When Zn2SnGeAsSb3 (P1, triclinic) is calculated with rSCAN (remark: doubtful: it includes the strain energy of another functional's geometry), the enthalpy of formation is -0.10 eV per atom.
When β-BaV2P4O14 is calculated with HSE06 hybrid DFT, the calculated ε(lowest unoccupied) − ε(highest occupied) is 3.199 eV and the highest spin magnetic moment among all atomic sites is 1.636 μB.